Computed values

## amorphous gallium zinc oxide with an atomic Ga:Zn ratio of 5:1, Ga atom (bonded to 5 O; 2.82 Å from the defect) at interstitial H (charge -1; as a hydroxyl; nearest metals Zn at 2.5 Å, Ga at 2.5 Å, Ga at 2.5 Å, Ga at 2.6 Å and Ga at 2.8 Å)
r²SCAN results
remark: such values missed their lab check; a learned potential made the glass; metals trap two of the electrons; includes a lasting rearrangement of the glass
quadrupole coupling C_Q of ⁷¹Ga: -16.2 MHz
field-gradient asymmetry η: 0.77

## amorphous indium gallium oxide with an atomic In:Ga ratio of 1:5, Ga atom (bonded to 5 O at 1.85 to 1.99 Å), pristine structure from quench run 6
LAK on r²SCAN geometries results
remark: such values missed their lab check; a learned potential made the glass
quadrupole coupling C_Q of ⁷¹Ga: 9.2 MHz

## amorphous indium gallium oxide with an atomic In:Ga ratio of 1:2, Ga atom (bonded to 5 O at 1.82 to 2.29 Å), pristine structure from quench run 3
r²SCAN with semicore states results
remark: such values missed their lab check; a learned potential made the glass; the sign means little, as η is near 1
quadrupole coupling C_Q of ⁷¹Ga: -25.6 MHz

## amorphous Ga2O3, Ga atom (bonded to 4 O and 1 H; to 4 O without the defect; 1.90 Å from the defect) at an O vacancy with one H 2.3 Å away (charge -1; as H on metal; the missing O was bonded to 3 Ga; the metals nearest to the vacant site are Ga at 1.0 Å, Ga at 1.7 Å, Ga at 3.0 Å, Ga at 3.5 Å and Ga at 3.6 Å)
LAK on r²SCAN geometries results
remark: such values missed their lab check; a learned potential made the glass; metals trap two of the electrons; includes a lasting rearrangement of the glass
quadrupole coupling C_Q of ⁷¹Ga: -19.4 MHz